Computed values

tetragonal Sr₂Ir₂GaGe (P4mm, no. 99) was studied in DFT-HSE06, where its calculated energy gap equals 0.00 eV.
Within HSEsol, monoclinic PbCd₃TeSSe₂ (Cm, no. 8) is found to have a calculated energy gap of 1.86 eV.